DFT results

Zn2(TeO3)Cl2 in P21/c was studied in r²SCAN+D4, where its theoretical density equals 4.06 g/cm^3 and its formation energy ΔEcp relative to the most competing phases equals 7 meV atom⁻¹.
BiBa3N in Pm-3m was studied in DFT (PBEsol), where its theoretical density equals 6.44 g/cm^3 and its Fermi-level density of states equals 0.09 per eV per atom.
Within r2SCAN meta-GGA, RhThP in I41md is found to have a theoretical density of 10.19 g/cm^3, a formation energy ΔEcp relative to the most competing phases of -35 meV atom⁻¹, a cohesive energy per atom of 6.36 eV per atom and a Fermi-level density of states of 0.55 per eV per atom.
Within r²SCAN+D4, ZrZnN2 in R-3m is found to have a theoretical density of 6.23 g/cm^3 and a formation energy ΔEcp relative to the most competing phases of 31 meV atom⁻¹.
TiAu2Zn in P4/mmm (no spin) was studied in r2SCAN meta-GGA, where its theoretical density equals 12.78 g/cm^3, its cohesive energy per atom equals 3.50 eV per atom and its Fermi-level density of states equals 0.694 per eV per atom.
BeSc2Ge2 in Immm was studied in DFT (PBE), where its theoretical density equals 4.71 g/cm^3, its formation energy ΔEcp relative to the most competing phases equals 122 meV atom⁻¹, its cohesive energy per atom equals 4.44 eV per atom and its Fermi-level density of states equals 0.84 per eV per atom.
Within DFT (PBE), ZnNa2Si5 in I-42d is found to have a theoretical density of 2.71 g/cm^3, a formation energy ΔEcp relative to the most competing phases of 10 meV atom⁻¹ and a cohesive energy per atom of 3.27 eV per atom.
Co2TaTe2 in Pnma was studied in r²SCAN+rVV10, where its theoretical density equals 9.41 g/cm^3, its formation energy ΔEcp relative to the most competing phases equals 58 meV atom⁻¹, its cohesive energy per atom equals 4.92 eV per atom and its Fermi-level density of states equals 0.42 per eV per atom.
Within r²SCAN+rVV10, PdSr2K2 in P-3m1 is found to have a theoretical density of 2.34 g/cm^3, a formation energy ΔEcp relative to the most competing phases of 50 meV atom⁻¹, a cohesive energy per atom of 2.25 eV per atom and a Fermi-level density of states of 0.56 per eV per atom.
ordered Sn0.5Ge0.5I2 in P2/m was studied in vdW-DF-cx, where its theoretical density equals 5.18 g/cm^3 and its formation energy ΔEcp relative to the most competing phases equals 5 meV atom⁻¹.
MoH in P42/mmc was studied in r2SCAN meta-GGA, where its theoretical density equals 8.55 g/cm^3, its formation energy ΔEcp relative to the most competing phases equals 183 meV atom⁻¹ and its Fermi-level density of states equals 0.49 per eV per atom.
Within optB86b-vdW, TlF in P213 is found to have a theoretical density of 8.66 g/cm^3 and a formation energy ΔEcp relative to the most competing phases of 19 meV atom⁻¹. In the lab, TlF (Pbcm) shows a density of 8.23 g/cm³ (277 K).
Within r2SCAN meta-GGA, Tl5TmLi2 in P4/mmm is found to have a theoretical density of 10.68 g/cm^3, a formation energy ΔEcp relative to the most competing phases of 33 meV atom⁻¹ and a Fermi-level density of states of 0.41 per eV per atom.
Cd3AgLuTe5 in P3m1 was studied in r²SCAN+rVV10, where its theoretical density equals 6.34 g/cm^3, its formation energy ΔEcp relative to the most competing phases equals 31 meV atom⁻¹ and its cohesive energy per atom equals 3.09 eV per atom.
Tl2Li5 in R-3m was studied in r2SCAN meta-GGA, where its theoretical density equals 5.68 g/cm^3, its formation energy ΔEcp relative to the most competing phases equals -2 meV atom⁻¹, its cohesive energy per atom equals 1.99 eV per atom and its Fermi-level density of states equals 0.33 per eV per atom.
ZnBaO2 in Pnma (ISPIN = 1) was studied in r2SCAN meta-GGA, where its theoretical density equals 6.15 g/cm^3 and its cohesive energy per atom equals 4.50 eV per atom.